Calculated properties

| Formula | Space group | System | Functional | Remark | Result |
|---|---|---|---|---|---|
| MgP₄ | No. 14 | Sn_P defect (4-fold site), substituted fraction x = 1/32 | optB86b-vdW | - | total spin moment per cell 0.953 μB; maximum site-projected spin moment 0.316 μB |
| AsO₅Ta | - | film with its surfaces parallel to the (100) planes, thickness: approx. 10 Å, indexing: ordered cell, substitution: S for outermost O | hybrid DFT (HSE06) | - | electron affinity χ 4.47 eV |
| Co₂FeMn | No. 123 | - | DFT (r2SCAN) | - | unit cell dimension a 4.023 Å; lattice constant c 2.838 Å |
| ordered Sr₀.₅Ca₀.₅AuGa | No. 164 | (11-20) facet, t_film = 4.6 Å | DFT (r2SCAN) | doubtful | DOS within ~0.2 eV of E_F 0.631 states/eV per atom |
| S₂Se₂Sn₃TaTe₄ | No. 6 | - | vdW-DF2 | - | computed E_g 0.00 eV |
| Bi₃InS₆ | No. 8 | P_S defect (site 3 of 6), substituted fraction x = 1/18 | DFT (LDA) | doubtful: it includes the strain energy of another functional's geometry | energy of substitution 1.79 eV |
| Hf3Ta3NbC7 | P1 | - | DFT (r2SCAN) | - | unit cell dimension a 3.209 Å; lattice parameter b 5.552 Å; lattice constant c 9.612 Å |
| B₄GaGeMn₁₀ | No. 97 | - | SCAN+rVV10 | doubtful: it includes the strain energy of another functional's geometry | enthalpy of formation -0.28 eV atom⁻¹ |
| Nb13Rh3 | Amm2 | Pd substituting for Rh (next to 11 Nb and 3 Rh), 1 in 6 | DFT (r2SCAN) | - | DOS within ~0.4 eV of E_F 0.817 states/eV per atom |
| CrHfN | No. 129 | - | DFT (r2SCAN) | doubtful: the cells may be in different spin or electronic states, so their differences needn't come from the stated change | unit cell dimension a 3.102 Å; lattice constant c 7.370 Å |
| NbRh₅Zr₆ | No. 71 | (001) facet, t_film = 13.7 Å | DFT (r2SCAN) | - | average nearest-neighbor distance ⟨d_NN⟩ 2.777 Å; film thickness measured between the outermost atomic centers 11.66 Å; minimum interatomic distance 2.652 Å |
| MgLa4Zn | P4/mmm | - | DFT-PBEsol | - | DOS within ~0.4 eV of E_F 1.193 states/eV per atom |